DFT results

Crystal & Case & Functional & Remark & Result \\
\hline
non-crystalline HfO$_2$ with 6.7 surface OH groups per square nanometer & reaction O-H* + HfCp(NMe2)3 → O-Hf(C5H5)(NMe2)2* + HNMe2 (HfCp(NMe2)3 = (cyclopentadienyl)tris(dimethylamido)hafnium) at a full inhibitor layer of methanesulfonic acid (bound by MeSO3H + OH* → CH3SO3* + H2O; 4.2 per nm²), less one molecule per cell,, 1.19 nm² periodic slab, gas held at 10 Pa & transition-state theory on HSE06-D3(BJ)//r²SCAN+rVV10 & not checked against measurements; a spectator ligand has slipped on or left its metal; an unconfirmed saddle; one patch of a glass that a learned potential made; the reference layer relaxed to a lower form; with estimated vibrations & activation energy of the reaction from the adsorbed state, from the local Arrhenius slope at 250 °C 1.63 eV; log10[k(250 °C)/s⁻¹] for the adsorbed precursor state reacting -7.6; log10 of the reaction probability at 250 °C -18.9 \\
SiOCH, modeled as methylated amorphous SiO$_2$ with 2.8 Si-CH$_3$ and 1.4 OH per nm² & reaction O-H* + MoO2Cl2 → O-MoO2Cl* + HCl at a full inhibitor layer of (dimethylamino)trimethylsilane (bound by SiMe3(NMe2) + H* → SiC3H9* + C2H7N; 0.7 per nm²), 1.45 nm² periodic slab, gas held at 10 Pa & transition-state theory on r²SCAN+rVV10 & not checked against measurements; one patch of a glass that a learned potential made; the slab may have a lower form; with estimated vibrations & activation energy of the reaction from the adsorbed state, from the local Arrhenius slope at 400 °C 0.98 eV; log10 of the prefactor of the reaction from the adsorbed state in s⁻¹ at 400 °C 12.5; log10[k(400 °C)/s⁻¹] for the adsorbed precursor state reacting 5.2; log k$_b$ (base 10, backward reaction, s⁻¹) at 400 °C 8.8; E$_a$,des of the gaseous product at 400 °C (Arrhenius) 0.26 eV; log10 A (s⁻¹) for desorption of the gaseous product at 400 °C 14.9 \\
clean Ru(0001) surface & reaction HfCl4 → HfCl3* + Cl* at a full inhibitor layer of 1-hexyne (bound by BuCCH → C6H9* + ½ H2; 6.3 per nm²), less one molecule per cell,, 1.57 nm² periodic slab, gas held at 10 Pa & transition-state theory on rev-vdW-DF2//r²SCAN+rVV10 & not checked against measurements; from a constrained structure, not a true saddle; the top may be a constrained point on the way into the layer; with estimated vibrations & activation energy of the reaction from the adsorbed state, from the local Arrhenius slope at 250 °C 1.34 eV; log10[k(250 °C)/s⁻¹] for the adsorbed precursor state reacting -1.0; log k$_b$ (base 10, backward reaction, s⁻¹) at 250 °C 12.8; log10(forward TOF / s⁻¹) at 250 °C, without the back reaction -11.3 \\
amorphous Si3N4 with 4.3 NH2 and 4.3 NH per nm² & reaction N-H* + MoO2Cl2 → N-MoO2Cl* + HCl at a full inhibitor layer of acetic acid (bound by AcOH + NH2* → C2H3O2* + NH3; 4.3 per nm²), less one molecule per cell,, 1.16 nm² cell, gas at 10 Pa & transition-state theory on r²SCAN+rVV10 & not checked against measurements; its edge-sharing tetrahedra may be unusually reactive; one patch of a glass that a learned potential made; the slab has a lower form; with estimated vibrations & activation energy of the reaction from the adsorbed state, from the local Arrhenius slope at 400 °C 1.16 eV; log10 of the prefactor of the reaction from the adsorbed state in s⁻¹ at 400 °C 13.2; log10[k(400 °C)/s⁻¹] for the adsorbed precursor state reacting 4.5; log k$_b$ (base 10, backward reaction, s⁻¹) at 400 °C 10.3; E$_a$,des of the gaseous product at 400 °C (Arrhenius) 0.40 eV; log10 A (s⁻¹) for desorption of the gaseous product at 400 °C 15.4 \\
clean Cu(111) surface & reaction HfCl4 → HfCl3* + Cl* at a full inhibitor layer of pivalic acid (bound by tBuCOOH → C5H9O2* + ½ H2; 3.4 per nm²), less one molecule per cell,, 1.48 nm² periodic slab, gas held at 10 Pa & transition-state theory on rev-vdW-DF2//r²SCAN+rVV10 & not checked against measurements; the inhibitors move aside, over an unknown barrier; with estimated vibrations & activation energy of the reaction from the adsorbed state, from the local Arrhenius slope at 250 °C 0.47 eV; log10[k(250 °C)/s⁻¹] for the adsorbed precursor state reacting 8.6; log k$_b$ (base 10, backward reaction, s⁻¹) at 250 °C 9.0; log10(forward TOF / s⁻¹) at 250 °C, without the back reaction 4.1 \\
TiN(111), with a full layer of O in the places of the next N, and H on one O in three & reaction O-H* + Ru(tmm)(CO)3 → O-Ru(CO)3(tmm·H)* (Ru(tmm)(CO)3 = tricarbonyl(trimethylenemethane)ruthenium), 0.93 nm² cell, gas at 10 Pa & transition-state theory on rev-vdW-DF2//r²SCAN+rVV10 & this method missed its lab check on sticking probabilities; a structure isn't fully relaxed; the saddle may be that of another motion & activation energy of the reaction from the adsorbed state, from the local Arrhenius slope at 250 °C 1.49 eV; log10[k(250 °C)/s⁻¹] for the adsorbed precursor state reacting -1.4; log k$_b$ (base 10, backward reaction, s⁻¹) at 250 °C 0.3; log10(forward TOF / s⁻¹) at 250 °C, without the back reaction -9.7 \\
clean W(110) surface & reaction HfCl4 → HfCl3* + Cl* at a full inhibitor layer of ethanol (bound by EtOH → C2H5O* + ½ H2; 6.7 per nm²), 1.48 nm² periodic slab, gas held at 10 Pa & transition-state theory on r²SCAN+rVV10 & not checked against measurements; from a constrained structure, not a true saddle; includes a rearrangement of the surface; the inhibitors move aside, over an unknown barrier; the top may be a constrained point on the way into the layer; with estimated vibrations & activation energy of the reaction from the adsorbed state, from the local Arrhenius slope at 250 °C 1.10 eV; log10 of the prefactor of the reaction from the adsorbed state in s⁻¹ at 250 °C 12.1; log10[k(250 °C)/s⁻¹] for the adsorbed precursor state reacting 1.6; log10 of the reaction probability at 250 °C -12.0 \\
non-crystalline Al$_2$O$_3$ with 7.2 surface OH groups per square nanometer & reaction [C2H5O]* + Ru(tmm)(CO)3 → [C2H5O]Ru(tmm)(CO)2* + CO (Ru(tmm)(CO)3 = tricarbonyl(trimethylenemethane)ruthenium) at a full inhibitor layer of ethanol (bound by EtOH + OH* → C2H5O* + H2O; 5.4 per nm²), 1.11 nm² periodic slab, gas held at 10 Pa & transition-state theory on r²SCAN+rVV10 & not checked against measurements; one patch of a glass that a learned potential made; the slab has a lower form; with estimated vibrations & activation energy of the reaction from the adsorbed state, from the local Arrhenius slope at 250 °C 2.07 eV; log10 of the prefactor of the reaction from the adsorbed state in s⁻¹ at 250 °C 12.0; log10[k(250 °C)/s⁻¹] for the adsorbed precursor state reacting -8.0; log k$_b$ (base 10, backward reaction, s⁻¹) at 250 °C 11.3; log10 of the reaction probability at 250 °C -21.1 \\
amorphous WO3 with 4.1 OH per nm² (a model of tungsten's native oxide) & reaction [C4H12NSi]H* + Ru(EtCp)2 → [C4H12NSi]Ru(EtCp)* + EtCpH (Ru(EtCp)2 = bis(ethylcyclopentadienyl)ruthenium) at a full inhibitor layer of bis(dimethylamino)dimethylsilane (bound by SiMe2(NMe2)2 + 2 H* → SiC4H13N* + C2H7N; 2.0 per nm²), 1.46 nm² cell, gas at 10 Pa & transition-state theory on rev-vdW-DF2//r²SCAN+rVV10 & not checked against measurements; a structure isn't fully relaxed; from a constrained structure, not a true saddle; one patch of a glass that a learned potential made; with estimated vibrations & activation energy of the reaction from the adsorbed state, from the local Arrhenius slope at 250 °C 4.64 eV; log10[k(250 °C)/s⁻¹] for the adsorbed precursor state reacting -31.5; log10 of the reaction probability at 250 °C -44.1 \\
non-crystalline Ta$_2$O$_5$ with 4.7 surface OH groups per square nanometer & reaction O-H* + Ru(EtCp)(dmpd) → O-Ru(EtCp)* + Hdmpd (Ru(EtCp)(dmpd) = (2,4-dimethylpentadienyl)(ethylcyclopentadienyl)ruthenium), 1.27 nm² periodic slab, gas held at 10 Pa & transition-state theory on rev-vdW-DF2//r²SCAN+rVV10 & this method missed its lab check on sticking probabilities; a lower path may exist; one patch of a glass that a learned potential made; the saddle may be that of another motion; the slab has a lower form; with estimated vibrations & activation energy of the reaction from the adsorbed state, from the local Arrhenius slope at 250 °C 0.71 eV; log10[k(250 °C)/s⁻¹] for the adsorbed precursor state reacting 6.0; log k$_b$ (base 10, backward reaction, s⁻¹) at 250 °C 10.6; log10(forward TOF / s⁻¹) at 250 °C, without the back reaction 2.0 \\
Cu$_2$O(100) slab with 5.6 bridge-bonded OH per nm² (native Cu oxide model) & reaction [C6H6N]* + MoCl5 → Cl* + [C6H6N]MoCl4 at a full inhibitor layer of aniline (bound by aniline + OH* → C6H6N* + H2O; 4.2 per nm²), 1.43 nm² periodic slab, gas held at 10 Pa & transition-state theory on HSE06-D3(BJ)//r²SCAN+rVV10 & not checked against measurements; a surface atom is drawn up, over an unknown barrier; from a constrained structure, not a true saddle; its electronic state is in doubt; the adsorbed precursor is ionized, so this holds only at about one per cell; with estimated vibrations & activation energy of the reaction from the adsorbed state, from the local Arrhenius slope at 400 °C 2.17 eV; log10[k(400 °C)/s⁻¹] for the adsorbed precursor state reacting -3.4 \\
bare C54-TiSi$_2$(001) slab & reaction [C5H7O2]* + Ru(tmm)(CO)3 → [C5H7O2]Ru(tmm)(CO)2* + CO (Ru(tmm)(CO)3 = tricarbonyl(trimethylenemethane)ruthenium) at a full inhibitor layer of acetylacetone (enol) (bound by Hacac → C5H7O2* + H*; 2.6 per nm²), 1.57 nm² periodic slab, gas held at 10 Pa & transition-state theory on rev-vdW-DF2//r²SCAN+rVV10 & not checked against measurements; a higher saddle may lie on the way; from a constrained structure, not a true saddle; the slab has a lower form; with estimated vibrations & activation energy of the reaction from the adsorbed state, from the local Arrhenius slope at 250 °C 2.78 eV; log10[k(250 °C)/s⁻¹] for the adsorbed precursor state reacting -15.3; log10 of the reaction probability at 250 °C -28.9 \\
hydroxylated monoclinic ZrO2(-111), with 4.5 bridging OH per nm² & reaction O-H* + MoCl5 → O-MoCl4* + HCl at a full inhibitor layer of aniline (bound by aniline + OH* → C6H6N* + H2O; 2.3 per nm²), 1.33 nm² cell, gas at 10 Pa & transition-state theory on rev-vdW-DF2//r²SCAN+rVV10 & not checked against measurements; from a constrained structure, not a true saddle; with estimated vibrations & activation energy of the reaction from the adsorbed state, from the local Arrhenius slope at 400 °C 1.31 eV; log10[k(400 °C)/s⁻¹] for the adsorbed precursor state reacting 3.3; log k$_b$ (base 10, backward reaction, s⁻¹) at 400 °C 10.3; log10 of the reaction probability at 400 °C -3.3 \\
clean Mo(110) surface & reaction [C6H5N]H* + InMe3 → [C6H5N]InMe2* + CH4 (InMe3 = trimethylindium) at a full inhibitor layer of aniline (bound by aniline → C6H6N* + ½ H2; 2.6 per nm²), 1.54 nm² periodic slab, gas held at 10 Pa & transition-state theory on rev-vdW-DF2//r²SCAN+rVV10 & not checked against measurements; its electronic state is in doubt; with estimated vibrations & activation energy of the reaction from the adsorbed state, from the local Arrhenius slope at 250 °C 1.31 eV; log10[k(250 °C)/s⁻¹] for the adsorbed precursor state reacting -1.9 \\
4H-SiC(0001) slab with every top-layer silicon atom terminated by one hydrogen atom & reaction Si-H* + MoOCl4 → Si-Cl* + MoHOCl3, 0.98 nm² periodic slab, gas held at 10 Pa & transition-state theory on rev-vdW-DF2//r²SCAN+rVV10 & this method missed its lab check on sticking probabilities; an electron probably moves on adsorption; on the hexagonally stacked one of this polytype's two terraces; with estimated vibrations & activation energy of the reaction from the adsorbed state, from the local Arrhenius slope at 250 °C 1.75 eV; log10[k(250 °C)/s⁻¹] for the adsorbed precursor state reacting -4.8 \\
H-covered Co(0001) (1 ML, fcc sites) & reaction SiMe3(NMe2) → C5H14NSi* + H* (by C-H scission; SiMe3(NMe2) = (dimethylamino)trimethylsilane), 0.84 nm² periodic slab, gas held at 10 Pa & transition-state theory on rev-vdW-DF2//r²SCAN+rVV10 & this method missed its lab check on sticking probabilities; another reaction may be faster & activation energy of the reaction from the adsorbed state, from the local Arrhenius slope at 250 °C 1.81 eV; log10[k(250 °C)/s⁻¹] for the adsorbed precursor state reacting -4.7; log10 of the reaction probability at 250 °C -16.8 \\